First-principles data

We ran rev-vdW-DF2 on molybdenum at the aluminum position in gamma-TiAl (1-in-16 replacement) and found that its density of electronic states g(E) within roughly 0.4 eV on either side of the Fermi level is 0.864 states/eV per atom. When a neutral S vacancy (site 2 of 3) in BeZn5S3Se3 [Cm] (36-atom cell, from the pure elements) is calculated with r2SCAN, the defect formation enthalpy ΔHf is 3.94 eV.